Calculations on an H atom (neighbours Ga at 1.52 Å (which has 4 O); nearest O at 2.35 and 2.52 Å) at an O vacancy holding one H (charge 0; as H on metal; the missing O was bonded to 3 Ga; nearest metals Ga at 1.8 Å, Ga at 1.8 Å, Ga at 2.5 Å, Ga at 3.1 Å and Ga at 3.4 Å) in amorphous Ga2O3 with LAK on r2SCAN geometries (remark: not checked against measurements; a learned potential made the glass; this form is never the stable one in HSE06) yield an isotropic part of the ¹H hyperfine tensor of 31.4 MHz, a ¹H hyperfine interaction along the principal axis of weakest coupling of 29.2 MHz, a middle eigenvalue of the ¹H hyperfine matrix (ordered by magnitude) of 30.1 MHz and a largest-magnitude eigenvalue of the ¹H hyperfine matrix of 34.8 MHz.